Computed values

formula	functional	remark	dimerisation energy (per dimer, negative if bound) [eV]
gaseous InF2I	rev-vdW-DF2//r²SCAN+rVV10	only r2SCAN+rVV10 has a lab check's verdict	-1.78
gaseous AlF2Cl	rev-vdW-DF2//r²SCAN+rVV10	only r2SCAN+rVV10 has a lab check's verdict	-1.88